Calculated properties

Q: What does PBEsol give for a Ga2Sc3Zn7(100) slab in C2/m (4.2 Å thick layer)?
A: The workfunction is 3.95 eV.